According to r2SCAN+rVV10 on rescaled rev-vdW-DF2 geometries, the θ-CuAl<sub>2</sub>(001) slab with one Sn atom substituted at the Cu site 3.5 Å below its Al-terminated surface (remark: the same calculation in rev-vdW-DF2 missed its lab check on pure metals) has a formation energy of substitutional Sn on the Cu site (relative to bulk solid α-Sn and Cu) of 2.41 eV.